Computed values

clean Ru(0001), surface Ru atom (bonded to 9 Ru, and to C and Mo of the adsorbate; level with the adsorbate-free surface's top heavy atom) beside intact adsorbed Mo(C6H6)2, coverage 0.99 per nm² / RPBE ΔSCF on r2SCAN+rVV10 geometries (remark: its lab check passed, but had no case like this; partly dissociated, with a bond stretched by over 18%; at best metastable, as a reacted form is lower) / Ru 3d5/2 binding energy (referenced to the Fermi level, calibrated to one measured line) 279.64 eV / ΔEB(Ru 3d5/2) relative to the substrate line -0.35 eV
amorphous In-Ga-Zn oxide (In:Ga:Zn = 2:1:3), Zn atom (bonded to 4 O; 2.33 Å from the defect) at interstitial H (charge -1; as a hydroxyl; nearest metals Zn at 2.1 Å, Zn at 2.3 Å, Zn at 2.4 Å, In at 2.5 Å and In at 2.7 Å) / HSE06 on r2SCAN geometries (remark: such values missed their lab check; a learned potential made the glass; the structure isn't a minimum in HSE06; metals trap two of the electrons, and in HSE06 such forms are almost never as stable as charge +1; includes a lasting rearrangement of the glass) / zinc-67 quadrupolar coupling C_Q 28.2 MHz
β-Si3N4(0001) functionalized with NH2 at 6.0/nm² and NH at 6.0/nm², band of the antisymmetric N-H stretch of weakly hydrogen-bonded NH2 bonded to Hf and Si (the lower in wavenumber of 2 such; one mode per cell) at the reacting site after the step N-HfCl2(NH2)* + NH3 → N-HfCl(NH2)2* + HCl (earlier: HfCl4 binds at N-H and loses Cl as HCl, then NH3 replaces the grafted group's Cl with NH2, releasing HCl), 1.5 nm² cell / GGA-PBEsol (remark: such values missed their lab check in r2SCAN+rVV10; the product may have lower forms) / harm. freq. 3403 cm-1
first transition state in the aqueous oxidation of the Si-H bond of Si(OH)3-H by H2O2 with F⁻, 3 further explicit waters, etchant at 1 mol/L, its parts already together, multistep oxidation; at this point: Si-O forms and 3 H transfers / B3LYP-D4/C-PCM / distance between the central Si and the leaving H 1.525 Å / imaginary-mode frequency νi (magnitude) 544 cm-1 / forming Si–O bond distance 1.836 Å / entering group–reaction centre–leaving group angle 176 °
coherent Si0.5Ge0.5/Si(001) heterostructure with Si0.5Ge0.5 strained to the substrate, Si atom (bonded to 2 Si at 2.37 to 2.50 Å and 1 Ge at 2.41 Å; 1.9 Å from the defect's centre; 3.5 Å into the Si0.5Ge0.5 from the interface) at a Si vacancy (charge -1; spin moment 1 μB; 4.9 Å into the Si0.5Ge0.5 from the interface) in a stack / PBEsol ΔSCF on HSE06 geometries (remark: atoms' shifts narrowly missed their lab check; one small model of the interface; includes a move of the unpaired electrons, which photoemission may not show; the frozen core made Si's shifts 12% too large in test molecules) / screening contribution to the Si 2p core-level shift, referenced to the average inside the Si0.5Ge0.5 without the defect -0.38 eV
substitutional Ga on the Ti site in amorphous Ti42C17N41, mean over sites / PBEsol on r2SCAN geometries (remark: not checked against measurements; a learned potential made the glass; sites were chosen for an easy hop of the host's atom) / binding energy to a neighboring Ti vacancy (positive = attractive) 0.32 eV
tetragonal moly disilicide (I4/mmm), cleavage fracture on a (001) plane decorated with C_Si substitutional defects, C11b structure, 2.44 C per nm² or 1 per 4 primitive cells of the plane, neutral cell, cut between atomic planes 1.33 Å apart, with Si outermost on both sides / r²SCAN (remark: not checked against measurements) / change in relaxed work of separation per C atom (bulk-to-surface segregation energy, negative if embrittling) -2.31 eV / change in relaxed work of separation ΔW_sep/W_sep,0 relative to the pure crystal -18.3 % / relaxed W_sep (total for the two surfaces) 4.02 J m⁻²
amorphous SiO2 surface carrying 4.1 × 10¹⁴ OH/cm², band of the C-C stretch of CH3 bonded to C (mixed with the rock of CH3 bonded to C; the higher in wavenumber of 2 such; 2 modes per cell) at the reacting site after the step O-H* + O-Hf(NEtMe)3* → (O)2Hf(NEtMe)2* + HNEtMe (earlier: Hf(NEtMe)4 binds at O-H and loses NEtMe as HNEtMe), 1.5 nm² cell / GGA-PBEsol (remark: not checked against measurements; one small patch, and a learned potential made the glass; the product may have lower forms) / per-cell infrared absorption intensity for light polarized normal to the surface 3.9 km/mol